Computed values

Ag₄Ca₄Te₄ICl₃ [No. 8] by r2SCAN+D3(BJ) -> mean distance from I to its 3 nearest neighbours 3.148 Å, mean distance from Cl to its 3 nearest neighbours 2.809 Å